First-principles data

At the PBEsol level, Si2Al3 (space group Immm) shows a calculated E_gap of 0.0 eV.